First-principles data

compound	system	theory	final-state H–N bond length (new bond) [angstrom]	final-state Ta–N bond length (new bond) [angstrom]
(0001) face of β-Si₃N₄ bearing 6.0 NH₂ and 6.0 NH per 100 Å²	reaction N-H* + Ta(NtBu)(NEt2)3 → N-Ta(NHtBu)(NEt2)3* (addition across a double bond), 1.50 nm² supercell	r²SCAN+rVV10	1.02	2.24